DFT results

- tetraphosphorus triselenide [R-3m]: HSE calculated band gap 0.00 eV
- Cd2SiGeO6 [R-3], R-3 atomic arrangement with 0% mixed pairs: MACE-MPA-0+D3(BJ) (machine-learned potential) formation energy -1.92 eV/atom